Calculated properties

crystal & space group & system & functional & remark & electron affinity [eV] \\
\hline
titanium disulfide (TiS$_2$) & R3m & 2D form, 5-layer slab & v2-sregTM & doubtful & 6.12 \\
AsP & C2/m & sheet, 2 layers & HSE06+D3(BJ) & - & 4.08 \\
MoScO$_2$ & R$\bar{3}$m & (11$\bar{2}$0)-oriented surface, 6.0 Å thick film & DFT (PBEsol) & - & 1.89 \\
Sn$_5$Ge$_3$O$_8$ & Pmm2 & 2D form, number of layers: 1 & DFT-LDA & - & 3.52 \\
CuKCl$_2$ & - & (11$\bar{2}$0)-oriented slab, ≈10-Å-thick layer with the outermost K substituted by Na, indices in the ordered crystal's lattice basis & vdW-DF2 & - & 3.18 \\
AlRhCl$_6$ & - & Co on the Rh site (CoRh) in a sheet, 1 out of 4 & HSEsol & - & 4.96 \\
Sr3AsBi & Pmmn & (100) surface, 9.6 Å film & DFT (PBEsol) & - & 3.51 \\
Rb$_2$HOBr & P2$_1$/m & (100)-oriented surface, 13.1 Å thick film & PBEsol+D3(BJ) & - & 1.20 \\
MoWSSe$_3$ & Pmc2$_1$ & 2D form, number of layers: 1 & r2SCAN+D3(BJ) & doubtful & 4.04 \\
AuCaSb & - & (10$\bar{1}$0)-oriented slab, thickness ~8 Å, Ag replacing the outermost Au atoms & DFT (PBEsol) & - & 4.09 \\
PtSn$_2$S$_6$ & R$\bar{3}$ & 2D form, 2-layer slab & HSE06+D3 & - & 4.42 \\
InScSb$_6$Se$_8$Te$_4$ & - & 2D form & HSE06 hybrid DFT & doubtful & 4.95 \\
ZnCsAs & P$\bar{6}$m2 & (11$\bar{2}$0)-oriented surface, 10.6 Å thick film & HISS+SOC & - & 1.91 \\
Al$_5$InAs$_6$ & C2 & (100)-oriented surface, 18.3 Å thick film & r2SCAN meta-GGA & - & 4.20 \\
CrSrBaO$_4$ & P2$_1$/m & (010)-oriented surface, 8.7 Å thick film & HISS & - & 1.84 \\
Na$_2$KP & Fm$\bar{3}$m & (110)-oriented surface, 7.6 Å thick film & DFT (PBEsol) & - & 2.96 \\
GaZnCuSe$_3$ & Cm & (010)-oriented surface, 7.9 Å thick film & MS1 & - & 3.71 \\
PtOF2 & Pca21 & sheet, 1 layer & r2SCAN+D3(BJ) & - & 8.23 \\
TiS$_2$I$_2$ & - & Cl on the S site (ClS) (site 1 of 2) in a sheet, 1 out of 12 & HSE12 & doubtful: the run may have ended in a false, metastable or unconverged electronic or spin state & 4.68 \\
InZnCsCl$_6$ & P312 & (11$\bar{2}$0)-oriented surface, 9.7 Å thick film & HSEsol & - & 3.41 \\
InHBr & C2/m & (001)-oriented surface, 13.4 Å thick film & DFT (PBEsol) & - & 2.95 \\
In2AsSb & Pmc21 & (110) surface, 11.6 Å film & r2SCAN meta-GGA & - & 4.05 \\
InSrP & Pnma & (100)-oriented surface, 3.7 Å thick film & r2SCAN meta-GGA & - & 3.17 \\
Pd$_2$FeO$_6$ & - & neutral Pd antisite on the Fe site (PdFe) in a sheet, 36-atom supercell & r2SCAN meta-GGA & doubtful: the cells may differ in a second way, such as a distortion that only some of them made, so their differences needn't come from the stated change & 7.02 \\
KNaTl2O2 & Cm & (010) surface, 3.5 Å film & HSE06 hybrid DFT & - & 1.25 \\
AgCs$_5$Br$_4$ & I4/mmm & (110)-oriented surface, 10.8 Å thick film & r2SCAN meta-GGA & - & 1.46 \\
ZrS$_2$I$_2$ & C2/m & 2D form, number of layers: 1 & r2SCAN+D3(BJ) & - & 4.56 \\
barium zincate (BaZnO$_2$) & Pnma & (100)-oriented surface, 11.9 Å thick film & r2SCAN+SOC & - & 1.41 \\
ZnAl2Se4 & I-42m & (101) surface, 4.9 Å film & vdW-DF2 & - & 5.17 \\
Zn$_2$Ge$_3$O$_8$ & C2/m & (100)-oriented surface, 14.4 Å thick film & HISS & - & 2.54 \\
ZnCdMgS$_3$ & P6$_3$mc & (10$\bar{1}$0)-oriented surface, 3.4 Å thick film & DFT-LDA & - & 3.47 \\
LiO & Pnma & (110) surface, 7.9 Å film & r2SCAN+rVV10 & - & 2.20 \\